Simulation summary

| formula | case | method | remark | isotropic hfcc a(³¹P) [MHz] | axial hyperfine parameter b of phosphorus-31 (with A∥ = a + 2b) [MHz] |
|---|---|---|---|---|---|
| cubic GaP | Hg-on-Ga substitution (Hg_Ga), charge 0, spin 1/2, about Cs symmetry, nucleus: P with 3 Ga at 2.33 to 2.34 Å and 1 Hg at 2.54 Å, with the most spin | r²SCAN on HSE06 geometries | probably depends on the cell's size; sensitive to the k-mesh; the isotropic part lacks core polarization | 79.1 | 59.4 |